DFT results

- LaH2Cl (R-3m, rhombohedral): HISS computed E_gap 3.61 eV
- Pd2PtGe2 (Cmc21), (010) surface, 13.6 Å film: HSE06 hybrid DFT computed E_gap 0.00 eV